formula & symmetry & functional & lowest optical phonon frequency at Γ (imaginary shown as negative) [cm-1] \\
\hline
AsCdP$_3$Sn$_2$Zn & #1 & r2SCAN meta-GGA & 65.70 \\
Cr$_3$Ge & #223 & SG4 & 161.9 \\
YSbOS2 & P4/nmm & rVV10 & -135.4 \\
Al$_4$NP$_3$ & #156 & MACE-MPA-0 (machine-learned potential) & 83.56 \\